Simulation summary

| compound | symmetry | case | method | remark | result |
|---|---|---|---|---|---|
| ScPtIn | P6̄2m | - | DFT-r2SCAN | - | compression modulus 122 GPa |
| NaTaN₂ | I4̄2d | (101) surface | DFT-r2SCAN | - | surface energy 1.86 J/m² |
| TaGe | P213 | - | DFT-r2SCAN | - | density 12.64 g/cm³; formation energy with respect to competing phases 17 meV/atom; cohesive energy (E_coh) 6.20 eV per atom; D(EF) 0.31 per eV per atom |
| CaMg₈Cu₄ | I4/mmm | - | r²SCAN+rVV10 | - | mean atomic volume 18.5 Å³ per atom |
| InGa₃O₆ | P1̄ | Ga interstitial (Gaᵢ) | a hydrogen-like model (on r²SCAN's band mass) | a hydrogen-like estimate | donor level below the CBM 0.03 eV |
| Ag₂MgSiSe₄ | Pc | - | a search for surface states (r²SCAN) | - | computed total in-gap energy width of surface states 0.21 eV; computed intrusion of filled surface bands into the bulk gap 0.21 eV; computed band gap narrowing due to unoccupied surface states 0.00 eV |
| Cu2MgIn2S5 | C222 | (111) surface | DFT-r2SCAN | may be polar | surface energy 0.62 J/m² |
| D022 VPd₃ | I4/mmm | - | a learned potential, on slabs that it relaxed and DFT didn't | - | weighted surface energy ⟨γ⟩ from the Wulff construction (slabs optimised with an ML potential, not with DFT) 2.36 J/m²; fractional contribution of the dominant facet family to the Wulff surface area, using MLFF-relaxed rather than DFT-relaxed slabs 46.5 %; flatness of the Wulff polyhedron based on surface slabs relaxed only with a machine-learned force field 1.02; Wulff shape elongation (MLIP-relaxed slabs, no DFT relaxation) 1; sphericity Ψ of the Wulff construction from slabs optimized with a machine-learned interatomic potential and not with DFT 0.96 |